Relaxed structures from a DFT study of Zn on Zr's site in HfZrO4 (P21)

They can include metastable forms and reference structures, such as a clean host or a free molecule. Learned potentials proposed many of the starting structures, and made any amorphous part.

A periodic cell (Hf32O128ZnZr31, charge -2), relaxed in r2SCAN:
192
Lattice="10.1016 -10.1551 -0.0009 -10.1016 -10.1551 0.0009 -10.097 0 -10.5312" pbc="T T T"
Hf -13.978 -10.148 -10.358
Hf -8.923 -10.137 -10.361
Hf -3.864 -10.149 -10.354
Hf -13.98 -5.067 -10.353
Hf -8.918 -5.066 -10.355
Hf -8.921 -15.269 -10.314
Hf -13.959 -15.235 -10.348
Hf -19.03 -10.138 -10.336
O -7.913 -1.847 -9.855
O -7.848 -16.973 -9.839
O -12.94 -11.951 -9.833
O -2.854 -11.958 -9.838
O -7.889 -11.92 -9.835
O -12.936 -6.866 -9.82
O -7.895 -6.873 -9.828
O -2.867 -6.895 -9.844
O -0.231 -8.925 -9.36
O -5.235 -13.956 -9.344
O -10.28 -13.931 -9.326
O -15.342 -8.876 -9.329
O -10.292 -8.866 -9.324
O -5.252 -8.883 -9.333
O -10.294 -3.805 -9.33
O -5.238 -3.806 -9.333
O -10.333 -16.472 -9.185
O -5.198 -16.492 -9.113
O -15.322 -11.427 -9.126
O -10.28 -11.397 -9.131
O -5.227 -11.42 -9.117
O -0.186 -11.435 -9.126
O -10.274 -6.334 -9.116
O -5.234 -6.343 -9.124
O -7.93 -19.74 -8.616
O -12.98 -14.536 -8.603
O -7.927 -14.465 -8.61
O -2.884 -14.519 -8.604
O -2.894 -9.452 -8.601
O -12.989 -9.441 -8.61
O -7.942 -9.437 -8.604
O -7.945 -4.38 -8.597
Zn -8.776 -17.885 -8.079
Zr -13.949 -12.7 -8.061
Zr -8.921 -12.663 -8.067
Zr -3.862 -12.685 -8.053
Zr -13.967 -7.602 -8.051
Zr -8.912 -7.595 -8.059
Zr -3.858 -7.611 -8.067
Zr -8.909 -2.517 -8.071
Zr -11.225 -15.269 -7.741
Zr -6.287 -15.277 -7.722
Zr -16.341 -10.152 -7.732
Zr -11.282 -10.129 -7.727
Zr -6.229 -10.143 -7.731
Zr -1.125 -10.08 -7.737
Zr -11.281 -5.056 -7.729
Zr -6.226 -5.063 -7.73
O -7.204 -17.045 -7.153
O -12.256 -11.961 -7.19
O -7.212 -11.963 -7.18
O -2.15 -11.974 -7.194
O -12.248 -6.901 -7.185
O -7.202 -6.906 -7.186
O -2.178 -6.916 -7.189
O -7.186 -1.865 -7.196
O -4.884 -13.966 -6.675
O -9.911 -13.921 -6.675
O -14.96 -8.88 -6.666
O -9.917 -8.864 -6.664
O -4.872 -8.878 -6.667
O -9.916 -3.79 -6.67
O -4.872 -3.804 -6.671
O 0.206 -8.837 -6.64
O -4.835 -16.502 -6.454
O -14.943 -11.426 -6.456
O -9.909 -11.394 -6.462
O -4.851 -11.415 -6.459
O 0.21 -11.399 -6.476
O -9.9 -6.327 -6.462
O -4.857 -6.337 -6.458
O 0.075 -6.24 -6.351
O -7.261 -14.472 -5.952
O -2.201 -14.478 -5.966
O -12.302 -9.397 -5.962
O -7.253 -9.401 -5.964
O -2.195 -9.413 -5.972
O -7.246 -4.341 -5.959
O -2.217 -4.296 -5.971
O 2.881 -9.44 -5.948
Hf -6.254 -17.763 -5.464
Hf -1.171 -12.668 -5.452
Hf -11.276 -12.687 -5.443
Hf -6.224 -12.69 -5.441
Hf -11.272 -7.599 -5.43
Hf -6.219 -7.604 -5.427
Hf -1.148 -7.601 -5.443
Hf -6.225 -2.53 -5.431
Hf -8.939 -15.226 -5.093
Hf -3.883 -15.22 -5.099
Hf -13.986 -10.139 -5.093
Hf -8.926 -10.144 -5.089
Hf -3.866 -10.144 -5.101
Hf 1.161 -10.105 -5.12
Hf -8.928 -5.06 -5.093
Hf -3.861 -5.069 -5.1
O -2.841 -17.017 -4.559
O -7.897 -11.942 -4.562
O -2.848 -11.946 -4.566
O 2.197 -11.947 -4.576
O -7.901 -6.866 -4.57
O -2.842 -6.86 -4.557
O -2.844 -1.783 -4.561
O 2.195 -6.869 -4.545
O -5.243 -13.946 -4.066
O -0.197 -13.942 -4.074
O -10.294 -8.868 -4.064
O -5.242 -8.873 -4.067
O 4.859 -8.87 -4.062
O -5.239 -3.797 -4.068
O -0.198 -3.792 -4.063
O -0.203 -8.863 -4.044
O -5.226 -16.487 -3.858
O -0.178 -16.485 -3.869
O -10.28 -11.407 -3.857
O -5.227 -11.411 -3.858
O -0.182 -11.403 -3.873
O 4.871 -11.411 -3.86
O -5.232 -6.333 -3.857
O -0.169 -6.335 -3.801
O -2.888 -19.592 -3.345
O -7.943 -14.509 -3.322
O -2.891 -14.517 -3.342
O 2.158 -14.515 -3.347
O -7.941 -9.439 -3.342
O -2.893 -9.443 -3.342
O 2.154 -9.439 -3.343
O -2.892 -4.361 -3.335
Zr -3.861 -17.753 -2.791
Zr -8.918 -12.671 -2.793
Zr -3.864 -12.678 -2.797
Zr 1.184 -12.672 -2.805
Zr -8.917 -7.593 -2.792
Zr -3.868 -7.594 -2.798
Zr 1.187 -7.599 -2.782
Zr -3.866 -2.518 -2.797
Zr -6.232 -15.217 -2.47
Zr -1.178 -15.218 -2.463
Zr -11.285 -10.132 -2.453
Zr -6.231 -10.134 -2.46
Zr -1.18 -10.132 -2.468
Zr 3.868 -10.133 -2.474
Zr -6.238 -5.058 -2.457
Zr -1.184 -5.059 -2.458
O -2.151 -17.052 -1.915
O -7.2 -11.981 -1.925
O -2.152 -11.977 -1.926
O 2.894 -11.976 -1.928
O -7.194 -6.909 -1.94
O -2.162 -6.902 -1.91
O 2.898 -6.897 -1.913
O -2.155 -1.829 -1.921
O -4.867 -13.955 -1.405
O 0.174 -13.947 -1.412
O -9.92 -8.867 -1.404
O -4.859 -8.881 -1.407
O 0.18 -8.874 -1.391
O 5.229 -8.873 -1.402
O -4.865 -3.796 -1.408
O 0.185 -3.797 -1.397
O -4.853 -16.487 -1.195
O 0.22 -16.488 -1.222
O -9.907 -11.411 -1.196
O -4.852 -11.415 -1.197
O 0.198 -11.407 -1.202
O 5.242 -11.412 -1.194
O -4.858 -6.334 -1.19
O 0.193 -6.335 -1.173
O -2.201 -14.483 -0.699
O 2.842 -14.479 -0.707
O -7.256 -9.398 -0.704
O -2.201 -9.409 -0.695
O 2.845 -9.397 -0.704
O 7.891 -9.415 -0.708
O -2.199 -4.33 -0.69
O 2.861 -4.341 -0.691
Hf -6.22 -12.692 -0.168
Hf -1.162 -12.691 -0.169
Hf 3.873 -12.696 -0.166
Hf -1.176 -7.606 -0.16
Hf 3.885 -7.604 -0.168
Hf -1.171 -2.525 -0.162
Hf -1.133 -17.748 -0.13
Hf -6.243 -7.602 -0.15

A periodic cell (Hf32O128ZnZr31), relaxed in r2SCAN with forces of up to 0.13 eV/Å left:
192
Lattice="10.1016 -10.1551 -0.0009 -10.1016 -10.1551 0.0009 -10.097 0 -10.5312" pbc="T T T"
Hf -13.958 -10.173 -10.356
Hf -8.929 -10.123 -10.37
Hf -3.863 -10.149 -10.361
Hf -13.938 -5.068 -10.369
Hf -8.918 -5.064 -10.357
Hf -13.963 -15.235 -10.349
Hf -8.993 -15.148 -10.349
Hf -19.013 -10.15 -10.332
O -7.919 -1.872 -9.87
O -12.951 -11.952 -9.831
O -2.844 -11.954 -9.841
O -7.899 -11.891 -9.846
O -12.924 -6.876 -9.832
O -7.894 -6.873 -9.837
O -2.85 -6.886 -9.841
O -7.681 -16.853 -9.697
O -10.314 -13.904 -9.332
O -5.237 -13.948 -9.348
O -15.33 -8.887 -9.32
O -10.293 -8.858 -9.331
O -5.253 -8.88 -9.338
O -0.241 -8.914 -9.343
O -10.293 -3.804 -9.332
O -5.239 -3.809 -9.336
O -10.279 -16.457 -9.197
O -5.148 -16.476 -9.143
O -15.329 -11.43 -9.128
O -10.292 -11.384 -9.146
O -5.229 -11.419 -9.122
O -0.19 -11.436 -9.135
O -10.278 -6.334 -9.116
O -5.231 -6.345 -9.12
O -7.927 -14.373 -8.688
O -7.955 -19.79 -8.613
O -12.986 -14.535 -8.604
O -2.881 -14.507 -8.622
O -2.913 -9.467 -8.599
O -12.99 -9.435 -8.606
O -7.947 -9.433 -8.607
O -7.943 -4.382 -8.599
O -7.513 -16.963 -8.21
Zr -13.963 -12.698 -8.054
Zr -3.846 -12.664 -8.068
Zr -8.929 -12.63 -8.074
Zr -13.971 -7.617 -8.057
Zr -8.913 -7.594 -8.063
Zr -3.864 -7.614 -8.064
Zr -8.909 -2.517 -8.073
Zn -9.192 -17.935 -8.006
Zr -6.238 -15.136 -7.857
Zr -11.249 -15.26 -7.742
Zr -16.361 -10.16 -7.739
Zr -11.279 -10.128 -7.733
Zr -6.234 -10.139 -7.739
Zr -1.172 -10.132 -7.733
Zr -11.283 -5.052 -7.732
Zr -6.232 -5.069 -7.729
O -12.262 -11.961 -7.191
O -7.206 -11.972 -7.194
O -2.149 -11.985 -7.19
O -12.315 -6.867 -7.158
O -7.213 -6.901 -7.173
O -2.161 -6.925 -7.2
O -7.191 -1.857 -7.183
O -4.854 -13.972 -6.7
O -9.916 -13.932 -6.692
O -9.924 -8.861 -6.667
O -4.88 -8.882 -6.668
O -9.923 -3.8 -6.67
O -4.873 -3.807 -6.667
O -14.953 -8.879 -6.634
O 0.146 -8.897 -6.607
O -5.129 -16.521 -6.487
O -14.951 -11.428 -6.451
O -9.907 -11.394 -6.47
O -4.859 -11.427 -6.464
O 0.205 -11.422 -6.472
O -9.92 -6.336 -6.458
O -4.853 -6.343 -6.456
O 0.107 -6.284 -6.395
O -7.267 -14.518 -6.057
O -2.217 -14.489 -5.965
O -12.288 -9.408 -5.963
O -7.258 -9.404 -5.963
O -2.223 -9.414 -5.969
O 2.846 -9.347 -5.998
O -7.252 -4.34 -5.956
O -2.213 -4.311 -5.976
Hf -11.27 -12.693 -5.451
Hf -6.231 -12.708 -5.458
Hf -1.173 -12.686 -5.443
Hf -11.272 -7.608 -5.424
Hf -6.221 -7.61 -5.428
Hf -1.167 -7.607 -5.436
Hf -6.22 -2.538 -5.427
Hf -6.161 -17.873 -5.294
Hf -3.904 -15.258 -5.125
Hf -8.938 -15.215 -5.131
Hf -13.941 -10.183 -5.095
Hf -3.882 -10.157 -5.101
Hf -8.927 -10.143 -5.09
Hf 1.158 -10.121 -5.121
Hf -8.928 -5.07 -5.095
Hf -3.871 -5.064 -5.099
O 2.225 -6.866 -4.697
O -2.883 -17.05 -4.59
O -7.898 -11.958 -4.582
O -2.849 -11.953 -4.57
O 2.213 -11.923 -4.568
O -2.845 -6.855 -4.564
O -2.838 -1.805 -4.563
O -7.892 -6.864 -4.532
O -5.25 -13.984 -4.101
O -0.196 -13.947 -4.066
O -10.286 -8.864 -4.057
O -5.246 -8.885 -4.062
O -5.243 -3.804 -4.06
O -0.197 -3.796 -4.075
O -0.194 -8.87 -4.049
O 4.899 -8.915 -4.019
O -0.19 -16.49 -3.86
O -10.274 -11.411 -3.864
O -5.238 -11.438 -3.867
O -0.178 -11.404 -3.877
O -5.243 -6.346 -3.853
O -5.206 -16.526 -3.827
O 4.883 -11.424 -3.85
O -0.144 -6.338 -3.836
O -7.928 -14.522 -3.368
O -2.906 -14.545 -3.373
O -2.892 -9.442 -3.35
O 2.198 -9.402 -3.388
O -2.867 -19.601 -3.344
O 2.156 -14.509 -3.348
O -7.937 -9.443 -3.333
O -2.889 -4.372 -3.338
Zr -3.822 -17.769 -2.753
Zr -8.915 -12.68 -2.806
Zr -3.868 -12.693 -2.816
Zr 1.184 -12.666 -2.817
Zr -8.918 -7.595 -2.783
Zr -3.844 -7.595 -2.824
Zr 1.191 -7.598 -2.805
Zr -3.859 -2.534 -2.788
Zr -6.231 -15.221 -2.472
Zr -1.188 -15.204 -2.473
Zr -6.232 -10.157 -2.468
Zr -1.181 -10.13 -2.477
Zr -6.243 -5.055 -2.453
Zr -1.166 -5.062 -2.474
Zr 3.87 -10.154 -2.449
Zr -11.267 -10.138 -2.447
O 2.906 -6.908 -1.954
O -2.124 -17.043 -1.924
O -7.201 -11.985 -1.934
O -2.163 -11.981 -1.939
O 2.887 -11.969 -1.927
O -2.138 -6.911 -1.931
O -2.154 -1.824 -1.92
O -7.228 -6.884 -1.818
O -4.867 -13.959 -1.418
O 0.171 -13.932 -1.402
O -9.912 -8.86 -1.39
O -4.84 -8.884 -1.404
O 0.195 -8.863 -1.418
O 5.235 -8.884 -1.398
O -4.872 -3.805 -1.399
O 0.197 -3.797 -1.409
O -4.846 -16.499 -1.188
O 0.243 -16.477 -1.203
O -9.899 -11.412 -1.204
O -4.85 -11.419 -1.203
O 0.194 -11.398 -1.215
O 5.238 -11.422 -1.19
O -4.812 -6.341 -1.222
O 0.208 -6.331 -1.19
O -2.205 -14.477 -0.712
O 2.826 -14.453 -0.724
O -7.238 -9.385 -0.696
O -2.185 -9.423 -0.696
O 2.845 -9.395 -0.714
O 7.89 -9.396 -0.711
O 2.862 -4.355 -0.709
O -2.178 -4.334 -0.708
Hf -6.219 -12.702 -0.174
Hf -1.185 -12.659 -0.187
Hf 3.854 -12.68 -0.172
Hf -6.104 -7.644 -0.205
Hf -1.162 -7.602 -0.173
Hf 3.884 -7.606 -0.17
Hf -1.156 -2.525 -0.17
Hf -1.134 -17.746 -0.141

A periodic cell (Hf32O128ZnZr31, charge +2), relaxed in r2SCAN with forces of up to 0.33 eV/Å left:
192
Lattice="10.1016 -10.1551 -0.0009 -10.1016 -10.1551 0.0009 -10.097 0 -10.5312" pbc="T T T"
Hf -13.963 -15.234 -10.359
Hf -9.055 -15.071 -10.407
Hf -19.104 -10.166 -10.426
Hf -3.875 -10.155 -10.358
Hf -8.921 -10.143 -10.355
Hf -13.992 -5.072 -10.361
Hf -8.922 -5.071 -10.351
Hf -13.921 -10.201 -10.341
O -12.934 -11.962 -9.813
O -7.911 -11.962 -9.834
O -2.847 -11.957 -9.827
O -12.981 -6.879 -9.825
O -7.882 -6.863 -9.816
O -2.793 -6.847 -9.81
O -7.885 -1.768 -9.815
O -0.266 -8.973 -9.382
O -5.245 -13.963 -9.329
O -10.346 -13.911 -9.327
O -15.283 -8.95 -9.295
O -10.282 -8.869 -9.323
O -5.242 -8.883 -9.332
O -10.296 -3.808 -9.321
O -5.232 -3.823 -9.332
O -7.806 -18.289 -9.198
O -10.101 -16.482 -9.151
O -5.349 -16.543 -9.173
O -15.287 -11.468 -9.097
O -10.27 -11.402 -9.125
O -5.232 -11.423 -9.124
O -0.161 -11.438 -9.134
O -5.212 -6.354 -9.121
O -10.283 -6.342 -9.112
O -7.81 -19.637 -8.748
O -7.963 -14.564 -8.661
O -12.984 -14.547 -8.597
O -2.906 -14.547 -8.603
O -12.963 -9.439 -8.589
O -7.933 -9.442 -8.607
O -2.897 -9.449 -8.607
O -7.93 -4.36 -8.602
Zr -3.854 -12.68 -8.053
Zr -13.95 -7.593 -8.066
Zr -8.913 -7.602 -8.054
Zr -3.858 -7.615 -8.056
Zr -8.904 -2.531 -8.059
Zr -13.928 -12.74 -8.039
Zr -8.911 -12.672 -8.049
Zn -9.044 -17.537 -7.742
Zr -11.265 -15.257 -7.735
Zr -6.252 -15.191 -7.734
Zr -16.162 -10.201 -7.661
Zr -11.259 -10.135 -7.718
Zr -6.225 -10.139 -7.73
Zr -1.14 -10.1 -7.747
Zr -11.279 -5.059 -7.72
Zr -6.229 -5.08 -7.729
O -12.246 -11.973 -7.181
O -7.2 -11.986 -7.192
O -2.144 -11.976 -7.196
O -12.252 -6.911 -7.181
O -7.212 -6.9 -7.159
O -2.145 -6.92 -7.195
O -7.194 -1.787 -7.176
O -7.261 -16.964 -7.124
O -9.924 -13.951 -6.683
O -4.871 -13.953 -6.662
O -9.903 -8.872 -6.653
O -4.865 -8.876 -6.66
O 0.197 -8.842 -6.653
O -9.916 -3.792 -6.66
O -4.881 -3.807 -6.658
O -14.91 -8.877 -6.632
O -4.858 -16.494 -6.492
O -9.884 -11.415 -6.461
O -4.847 -11.413 -6.464
O 0.213 -11.396 -6.485
O -14.921 -11.429 -6.436
O -9.899 -6.333 -6.443
O -4.851 -6.341 -6.446
O 0.091 -6.268 -6.345
O -7.276 -14.453 -5.985
O -2.203 -14.477 -5.965
O -7.246 -9.408 -5.957
O -2.196 -9.41 -5.971
O 2.866 -9.386 -6.039
O -7.261 -4.319 -5.96
O -2.221 -4.315 -5.981
O -12.273 -9.419 -5.938
Hf -6.212 -17.756 -5.44
Hf -11.271 -12.686 -5.44
Hf -6.209 -12.679 -5.434
Hf -1.166 -12.67 -5.448
Hf -11.268 -7.607 -5.422
Hf -6.216 -7.615 -5.42
Hf -1.185 -7.62 -5.41
Hf -6.229 -2.548 -5.413
Hf -8.932 -15.204 -5.076
Hf -3.878 -15.224 -5.102
Hf -3.867 -10.151 -5.099
Hf -13.945 -10.146 -5.057
Hf -8.923 -10.141 -5.086
Hf 1.163 -10.109 -5.127
Hf -8.932 -5.06 -5.08
Hf -3.887 -5.062 -5.084
O -2.846 -17.019 -4.561
O -7.884 -11.935 -4.551
O -2.844 -11.948 -4.564
O 2.209 -11.926 -4.57
O -2.857 -6.855 -4.555
O 2.221 -6.845 -4.558
O -7.866 -6.848 -4.488
O -2.836 -1.793 -4.544
O -5.249 -13.956 -4.067
O -0.196 -13.941 -4.061
O -5.236 -8.884 -4.054
O -0.191 -8.865 -4.051
O 4.857 -8.875 -4.063
O -0.198 -3.795 -4.066
O -10.288 -8.865 -4.047
O -5.255 -3.805 -4.048
O -5.231 -16.492 -3.867
O -10.275 -11.412 -3.862
O -5.221 -11.429 -3.864
O -0.178 -11.392 -3.888
O 4.877 -11.419 -3.855
O -0.176 -16.487 -3.846
O -5.254 -6.349 -3.832
O -0.164 -6.338 -3.808
O 2.175 -9.426 -3.38
O -2.889 -19.586 -3.331
O -7.937 -14.511 -3.334
O -2.902 -14.524 -3.345
O 2.155 -14.509 -3.324
O -7.928 -9.416 -3.336
O -2.884 -9.431 -3.346
O -2.894 -4.371 -3.336
Zr -3.866 -17.745 -2.784
Zr -8.922 -12.689 -2.8
Zr -3.868 -12.686 -2.796
Zr 1.19 -12.648 -2.823
Zr -8.921 -7.589 -2.789
Zr -3.846 -7.592 -2.813
Zr 1.182 -7.601 -2.775
Zr -3.872 -2.535 -2.786
Zr -6.226 -15.212 -2.462
Zr -1.208 -15.22 -2.474
Zr -6.239 -10.18 -2.489
Zr -11.293 -10.143 -2.474
Zr -1.172 -10.127 -2.474
Zr 3.871 -10.14 -2.469
Zr -1.182 -5.07 -2.455
Zr -6.257 -5.077 -2.426
O -2.144 -17.058 -1.911
O -7.211 -11.993 -1.919
O -2.166 -11.959 -1.925
O 2.894 -11.981 -1.922
O -2.148 -6.913 -1.908
O 2.896 -6.894 -1.918
O -2.161 -1.829 -1.914
O -7.299 -6.888 -1.66
O -4.867 -13.958 -1.401
O 0.164 -13.919 -1.403
O -9.911 -8.876 -1.408
O -4.855 -8.892 -1.383
O 0.183 -8.867 -1.393
O 5.234 -8.88 -1.403
O -4.896 -3.819 -1.395
O 0.173 -3.803 -1.397
O -4.847 -16.497 -1.194
O 0.207 -16.47 -1.174
O -9.921 -11.427 -1.213
O -4.855 -11.422 -1.186
O 0.201 -11.396 -1.216
O 5.246 -11.426 -1.195
O -4.829 -6.363 -1.218
O 0.196 -6.338 -1.169
O -2.201 -14.466 -0.704
O 2.821 -14.494 -0.675
O -7.236 -9.471 -0.722
O -2.187 -9.419 -0.689
O 2.845 -9.403 -0.711
O 7.892 -9.402 -0.712
O -2.225 -4.333 -0.691
O 2.847 -4.325 -0.695
Hf -6.223 -12.696 -0.151
Hf 3.871 -12.686 -0.16
Hf -1.183 -12.642 -0.189
Hf -6.088 -7.745 -0.202
Hf -1.17 -7.609 -0.152
Hf 3.885 -7.613 -0.164
Hf -1.185 -2.55 -0.159
Hf -1.135 -17.765 -0.129

A periodic cell (Hf32O128ZnZr31, charge -1, atomic moments summing to 0.9 μB), relaxed in r2SCAN:
192
Lattice="10.1016 -10.1551 -0.0009 -10.1016 -10.1551 0.0009 -10.097 0 -10.5312" pbc="T T T"
Hf -13.966 -10.163 -10.355
Hf -3.865 -10.151 -10.352
Hf -8.925 -10.135 -10.358
Hf -13.97 -5.067 -10.351
Hf -8.919 -5.066 -10.35
Hf -13.964 -15.236 -10.344
Hf -8.955 -15.225 -10.318
Hf -19.022 -10.148 -10.338
O -7.913 -1.85 -9.853
O -7.835 -16.996 -9.794
O -12.941 -11.954 -9.826
O -2.853 -11.961 -9.834
O -7.893 -11.92 -9.831
O -12.941 -6.869 -9.82
O -7.896 -6.875 -9.827
O -2.868 -6.894 -9.84
O -5.241 -13.959 -9.334
O -10.286 -13.92 -9.322
O -15.329 -8.889 -9.327
O -10.292 -8.864 -9.321
O -5.253 -8.885 -9.334
O -0.208 -8.903 -9.34
O -10.296 -3.802 -9.325
O -5.24 -3.811 -9.329
O -10.325 -16.462 -9.184
O -5.212 -16.502 -9.112
O -15.319 -11.436 -9.123
O -10.283 -11.394 -9.13
O -5.228 -11.422 -9.115
O -0.187 -11.427 -9.128
O -10.278 -6.334 -9.11
O -5.237 -6.346 -9.118
O -7.926 -19.751 -8.614
O -12.982 -14.538 -8.599
O -7.932 -14.463 -8.622
O -2.888 -14.521 -8.601
O -2.895 -9.454 -8.6
O -12.984 -9.439 -8.606
O -7.944 -9.439 -8.6
O -7.947 -4.381 -8.592
Zn -8.862 -17.928 -8.108
Zr -13.951 -12.707 -8.051
Zr -8.924 -12.653 -8.061
Zr -3.853 -12.676 -8.052
Zr -13.96 -7.606 -8.051
Zr -8.913 -7.596 -8.055
Zr -3.865 -7.613 -8.061
Zr -8.913 -2.519 -8.067
Zr -6.263 -15.219 -7.751
Zr -11.235 -15.27 -7.732
Zr -16.339 -10.169 -7.733
Zr -11.28 -10.13 -7.723
Zr -6.231 -10.144 -7.728
Zr -1.136 -10.088 -7.73
Zr -11.279 -5.053 -7.723
Zr -6.23 -5.067 -7.723
O -7.304 -17.03 -7.225
O -12.257 -11.96 -7.185
O -7.207 -11.975 -7.18
O -2.146 -11.975 -7.189
O -12.261 -6.893 -7.175
O -7.208 -6.907 -7.174
O -2.18 -6.919 -7.188
O -7.188 -1.87 -7.19
O -4.876 -13.964 -6.676
O -9.91 -13.923 -6.673
O -14.963 -8.88 -6.671
O -9.919 -8.864 -6.658
O -4.874 -8.881 -6.663
O -9.917 -3.791 -6.662
O -4.876 -3.807 -6.663
O 0.199 -8.839 -6.639
O -4.895 -16.503 -6.46
O -9.907 -11.394 -6.459
O -4.852 -11.419 -6.456
O 0.208 -11.401 -6.473
O -9.904 -6.33 -6.452
O -14.944 -11.429 -6.449
O -4.86 -6.341 -6.448
O 0.062 -6.241 -6.347
O -7.255 -14.493 -5.97
O -2.207 -14.48 -5.96
O -12.303 -9.397 -5.959
O -7.254 -9.406 -5.958
O -2.197 -9.417 -5.968
O 2.879 -9.436 -5.954
O -2.222 -4.295 -5.967
O -7.249 -4.344 -5.949
Hf -6.228 -17.798 -5.446
Hf -11.278 -12.688 -5.439
Hf -6.223 -12.693 -5.437
Hf -1.171 -12.671 -5.443
Hf -11.272 -7.601 -5.424
Hf -6.221 -7.608 -5.421
Hf -1.155 -7.602 -5.439
Hf -6.225 -2.535 -5.424
Hf -8.947 -15.219 -5.102
Hf -3.888 -15.231 -5.098
Hf -13.977 -10.151 -5.093
Hf -8.926 -10.145 -5.084
Hf -3.868 -10.147 -5.098
Hf 1.162 -10.109 -5.117
Hf -8.927 -5.064 -5.084
Hf -3.866 -5.068 -5.093
O -2.852 -17.023 -4.563
O -7.898 -11.948 -4.563
O -2.849 -11.949 -4.563
O 2.198 -11.944 -4.569
O -2.844 -6.858 -4.553
O 2.207 -6.874 -4.597
O -2.844 -1.785 -4.554
O -7.896 -6.867 -4.541
O -5.244 -13.955 -4.069
O -0.197 -13.945 -4.064
O -10.296 -8.869 -4.056
O -5.242 -8.879 -4.061
O 4.858 -8.869 -4.069
O -5.242 -3.797 -4.057
O -0.201 -3.792 -4.061
O -0.201 -8.864 -4.045
O -5.229 -16.497 -3.852
O -0.184 -16.488 -3.858
O -10.279 -11.409 -3.855
O -5.23 -11.419 -3.858
O -0.182 -11.403 -3.871
O 4.872 -11.41 -3.853
O -5.241 -6.339 -3.84
O -0.158 -6.336 -3.803
O -2.893 -19.593 -3.339
O -7.942 -14.516 -3.33
O -2.894 -14.526 -3.342
O 2.156 -14.515 -3.336
O -7.941 -9.438 -3.333
O -2.893 -9.443 -3.34
O 2.16 -9.434 -3.347
O -2.894 -4.362 -3.329
Zr -3.858 -17.752 -2.782
Zr -8.918 -12.677 -2.792
Zr -3.864 -12.683 -2.797
Zr 1.183 -12.669 -2.804
Zr -8.93 -7.599 -2.785
Zr -3.858 -7.596 -2.802
Zr 1.184 -7.602 -2.785
Zr -3.866 -2.52 -2.79
Zr -6.233 -15.218 -2.468
Zr -1.184 -15.215 -2.458
Zr -6.232 -10.143 -2.46
Zr -1.179 -10.132 -2.469
Zr 3.864 -10.14 -2.466
Zr -1.181 -5.062 -2.458
Zr -11.286 -10.137 -2.449
Zr -6.241 -5.052 -2.446
O -2.146 -17.053 -1.912
O -7.201 -11.985 -1.923
O -2.154 -11.978 -1.924
O 2.893 -11.979 -1.921
O -7.22 -6.901 -1.87
O -2.156 -6.904 -1.909
O 2.896 -6.903 -1.927
O -2.156 -1.827 -1.915
O -4.868 -13.957 -1.404
O 0.177 -13.948 -1.398
O -9.921 -8.87 -1.395
O -4.856 -8.882 -1.402
O 0.183 -8.87 -1.394
O 5.228 -8.878 -1.405
O -4.869 -3.799 -1.397
O 0.183 -3.799 -1.395
O -4.855 -16.492 -1.192
O 0.226 -16.492 -1.204
O -9.905 -11.414 -1.196
O -4.851 -11.418 -1.196
O 0.198 -11.406 -1.201
O 5.24 -11.415 -1.189
O -4.846 -6.338 -1.188
O 0.195 -6.335 -1.171
O -2.202 -14.482 -0.696
O 2.839 -14.483 -0.696
O -7.249 -9.401 -0.697
O -2.196 -9.413 -0.693
O 2.845 -9.4 -0.701
O 7.898 -9.414 -0.697
O -2.198 -4.331 -0.688
O 2.857 -4.345 -0.691
Hf -6.219 -12.699 -0.165
Hf -1.169 -12.682 -0.171
Hf 3.869 -12.691 -0.161
Hf -6.178 -7.628 -0.159
Hf -1.173 -7.605 -0.159
Hf 3.883 -7.606 -0.167
Hf -1.168 -2.525 -0.16
Hf -1.141 -17.747 -0.127
